| Crystal | Space group | System | Method | Remark | Result |
|---|---|---|---|---|---|
| SrAlO(BO3) | No. 56 | (010) face, terminated by O over Sr, O and B, from the bulk band edges | HSE06 hybrid DFT | - | electron affinity χ 0.87 eV |
| ordered Cd0.75Zn0.25S | No. 215 | self-localized hole | r2SCAN meta-GGA | no self-trapped carrier was found | self-trapping energy EST 0.00 eV |
| ordered Hf0.5Zr0.5O2 | No. 7 | substitutional aluminum impurity at the zirconium site paired with a substitutional tantalum impurity at the hafnium site, an ordered alloy | PBE0 | the host may rearrange around Al_Zr–Ta_Hf(+2); the host may rearrange around Al_Zr(+1) | binding energy of the complex (Al_Zr (q = +1) + Ta_Hf (q = +1) -> (Al_Zr-Ta_Hf) (q = +2), energy cost of separating the pair) 0.10 eV |
| C54 TiSi2 | Fddd | dilute Zn solute | r2SCAN meta-GGA | it replaces Si | enthalpy of dissolution per solute atom at saturation 1.10 eV; ΔV on adding the solute 3.7 Å³ per solute atom |
| Cd3SeS2 | No. 43 | substitutional lithium impurity at the cadmium site, site 16b at 0.01 0.42 0.51 | r2SCAN+rVV10 with HSE06 band edges | further charges may be stable | N_unpaired (q = 0) 1; N_unpaired (q = -1) 0.00 |
| PtSnSe4 | P2/m | - | HSE06 hybrid DFT | - | computed monolayer bandgap Eg 1.55 eV |
| RhSnS | P21/c | (100) surface, ending in S over Rh, from the bulk band edges | HSE06 hybrid DFT | - | electron affinity χ 4.87 eV |
| D03 Cu3Al (110) | - | terminated by Cu3Al over Cu3Al | r2SCAN meta-GGA | - | E_vac − EF 4.82 eV |
| α-magnesium sesquicarbide | - | hydrogen in an interstitial position | r2SCAN with HSE06 band edges | - | ZPL (h⁺ capture at q = 0) 1.44 eV; reorganization energy for hole capture by the q = 0 defect 1.14 eV; average phonon energy for hole capture in charge state 0 92 meV; lower-bound Huang-Rhys factor for capture of a hole by the defect with charge 0 12.4; classical nonradiative hole-trapping barrier (defect charge 0 before capture) 0.02 eV |
| CeRu2P2 (cerium ruthenium phosphide) | No. 139 | (101) face, terminated by P over Ru | r2SCAN meta-GGA | - | surface energy σ 1.44 J m⁻² |
| Nb2AlC MAX phase (10-10) | - | terminated by a half-occupied layer of C over Nb2Al | r2SCAN meta-GGA | - | isotropic part of the surface stress tensor (positive for tension) 0.8 N/m |
| ordered Mg0.5Cd0.5Te | No. 115 | magnesium vacancy, in the growth that favours it most | r2SCAN+rVV10 with HSE06 band edges | further charges may be stable | E_form (EF at midgap) 1.38 eV |
| intermetallic Yb5Pb3 | No. 193 | dilute Hf dopant | r2SCAN meta-GGA | it replaces Yb; with a chemical potential of -0.55 eV for the replaced atom | enthalpy of solution from the pure element 0.78 eV |
| As2TeSe2 | C2/m | (001) surface, ending in As over Se and Te, from the bulk band edges | r2SCAN+rVV10 | - | E_vac − E_VBM 4.94 eV |
| K2AgSb3O9 | No. 201 | substitutional chromium impurity at the antimony site, in the growth that favours it most | r2SCAN with HSE06 band edges | - | defect formation energy ΔHD,q (q = +1, EF = EV) 1.59 eV; defect formation energy ΔHD,q (q = 0, EF = EV) 2.44 eV; defect formation energy ΔHD,q (q = -1, EF = EV) 4.05 eV; defect formation energy ΔHD,q (q = -2, EF = EV) 6.69 eV |
| intermetallic Ca5Pd2In (001) | No. 140 | terminated by 2 Ca over CaPd2 | r2SCAN meta-GGA | - | E_vac − EF 2.87 eV |
| orthorhombic strontium plumbate (010) | - | terminated by a half-occupied layer of O over Pb and, on the other side, terminated by a half-occupied layer of O over SrO | r2SCAN meta-GGA | - | avg. surface energy γs 0.97 J m⁻²; filled surface-state level above Ev 0.97 eV; tensile surface stress averaged over both faces and all in-plane directions 0.4 N/m |
| intermetallic FeIr3 | No. 221 | dilute Te dopant | r2SCAN meta-GGA | it replaces Ir | enthalpy of dissolution per solute atom at saturation 1.84 eV; ΔV on adding the solute 7.5 Å³ per solute atom |
| intermetallic Sm3Au3Bi4 | No. 220 | bismuth vacancy, in the growth that favours it most | r2SCAN+rVV10 with HSE06 band edges | - | defect formation energy ΔHD,q (q = +3, EF = EV) 1.69 eV; defect formation energy ΔHD,q (q = +1, EF = EV) 1.66 eV; defect formation energy ΔHD,q (q = 0, EF = EV) 2.16 eV; defect formation energy ΔHD,q (q = -1, EF = EV) 2.73 eV; defect formation energy ΔHD,q (q = -2, EF = EV) 3.55 eV; defect formation energy ΔHD,q (q = -3, EF = EV) 4.43 eV |
| ordered Ga0.75Al0.25N (10-1) | No. 8 | terminated by GaAlN2 over Ga2N2, from the bulk band edges | HSE06 hybrid DFT | - | electron affinity χ 2.73 eV |
| MgGa2GeN4 | No. 121 | substitutional aluminum impurity at the magnesium site, in the growth that favours it most | r2SCAN with HSE06 band edges | - | E_form (EF at midgap) 0.05 eV |
| Sr2ScIrO6 | C2/m | (20-1) surface, ending in 2 O over Sr and, on the other side, ending in Sc over 2 O | r2SCAN meta-GGA | - | avg. surface energy γs 1.84 J m⁻²; tensile surface stress averaged over both faces and all in-plane directions 0.5 N/m |
| SrLaAgTe3 (strontium lanthanum silver telluride) | No. 63 | (010) face, terminated by Sr over 2 Te, from the bulk band edges | HSE06 hybrid DFT | - | E_vac − E_VBM 4.01 eV |
| Ag3NSeO3 | R3c | S on N's site | HSE06 hybrid DFT | - | (+/0) CTL above the VBM 1.13 eV; (+/0) CTL below the CBM 0.73 eV; (0/−) CTL above the VBM 1.30 eV; (0/−) CTL below the CBM 0.56 eV |
| hexagonal potassium hexafluoromanganate (10-10) | - | terminated by a half-occupied layer of K over F, from the bulk band edges | HSE06 hybrid DFT | - | E_vac − E_VBM 9.01 eV |
| Cu2MgSiSe0.417S3.583 | Pmn21 | random alloy | HSE06 hybrid DFT | - | computed band gap 2.96 eV |
| 9R-barium ruthenate (10-14) | - | terminated by a half-occupied layer of O over Ru, from the bulk band edges | r2SCAN meta-GGA | - | electron affinity χ 4.11 eV |
| diindium triselenide (In2Se3) | No. 44 | substitutional tin impurity at the indium site, in the growth that favours it most | r2SCAN+rVV10 with HSE06 band edges | further charges may be stable | defect formation energy ΔHD,q (q = +1, EF = EV) -0.09 eV; defect formation energy ΔHD,q (q = -1, EF = EV) 2.13 eV |
| intermetallic Rh4Zn2AlSn (001) | No. 123 | terminated by a half-occupied layer of ZnSn over 2 Rh | r2SCAN meta-GGA | - | isotropic part of the surface stress tensor (positive for tension) 2.7 N/m |
| Bi4O7 (bismuth oxide) | No. 2 | (110) face, terminated by Bi over O, from the bulk band edges | HSE06 hybrid DFT | - | electron affinity χ 3.35 eV |
| Ca2NiRuO6 (calcium nickel ruthenium oxide) | No. 12 | - | r2SCAN meta-GGA | - | dNN(Ni–O) 1.90 angstrom; dNN(Ru–O) 1.92 angstrom; dNN(Ca–O) 2.27 angstrom |
| C17H17O5P | No. 4 | - | r2SCAN+rVV10 | - | formation enthalpy -0.30 eV per atom |